L12 LuPd3 was studied in PET-MAD-S 1.6 (machine-learned potential), where its polycrystalline longitudinal sound velocity equals 3.999 km s⁻¹, its isotropic aggregate V_S equals 2.080 km s⁻¹ and its θ_D^el equals 271.5 K.